Computed values

With HSE06 hybrid DFT, we obtain for Pt2PdSi (Fmmm, No. 69) a formation energy of -0.66 eV per atom.
Calculations on LaYO2Te (I4mm, No. 107) with HSE06 hybrid DFT yield a formation energy of -3.20 eV per atom.
With SevenNet-0 (machine-learned potential), we obtain for Ti2VCu (P42/mmc, No. 131) a formation energy of -0.03 eV per atom.
Calculations on Y3RuAu2 (P4/mmm, No. 123) with r2SCAN meta-GGA yield a formation energy of -0.77 eV per atom.
With MACE-MPA-0+D3(BJ) (machine-learned potential), we obtain for CaMg7O8 (P3m1, No. 156) a formation energy of -2.84 eV per atom.
With PET-OMAD-S (machine-learned potential), we obtain for W5MoAl2 (P-4m2) a formation energy of -0.07 eV per atom.
With HSE06 hybrid DFT, we obtain for La3Ge (Pm-3m, No. 221) (remark: doubtful: it includes the strain energy of another functional's geometry) a formation energy of -0.39 eV per atom.
With r2SCAN+rVV10, we obtain for SrScPt2Ga2 (P-3m1, No. 164) (remark: doubtful: it includes the strain energy of another functional's geometry) a formation energy of -1.05 eV per atom.
Calculations on Zr4B2SbS (P-6m2, No. 187) with DFT (PBEsol) yield a formation energy of -1.03 eV per atom.
With SevenNet-l3i5 (machine-learned potential), we obtain for TiMo2SiC4 (P3m1, No. 156) (remark: doubtful: it relaxed to a cell whose proportions differ from the given one's by over 8%) a formation energy of 0.10 eV per atom.
Calculations on Y3CuNi2 (P4/mmm, No. 123) with BEEF-vdW yield a formation energy of -0.37 eV per atom.
Calculations on PdIn2 (R-3m) with OFR2 yield a formation energy of -0.24 eV per atom.
With r2SCAN meta-GGA, we obtain for CaLiBi (I4/mmm, No. 139) a formation energy of -0.81 eV per atom.
Calculations on Sc2NbSi2 (P4/mbm, No. 127) with MS-PBEl yield a formation energy of -0.63 eV per atom.
Calculations on SnPbSi (Imm2) with r2SCAN+SOC yield a formation energy of 0.27 eV per atom.
Calculations on RbHg4P2Bi (R-3m, No. 166) with SOGGA yield a formation energy of -0.02 eV per atom.